Computed values

formula & case & method & remark & TS energy relative to separated reactants [eV] & activation energy E$_a$ referenced to the adsorbed state [eV] \\
\hline
amorphous SiO2 with 4.1 OH per nm² & reaction O-H* + Hf(NEtMe)4 → O-Hf(NEtMe)3* + HNEtMe (Hf(NEtMe)4 = tetrakis(ethylmethylamido)hafnium) at a full inhibitor layer of acetic acid (bound by AcOH + OH* → C2H3O2* + H2O; 3.4 per nm²), less one molecule per cell,, 1.45 nm² cell & ωB97M-V//r2SCAN+rVV10 & not checked against measurements; from a constrained structure, not a true saddle; one patch of a glass that a learned potential made; the slab has a lower form & -0.87 & 0.15 \\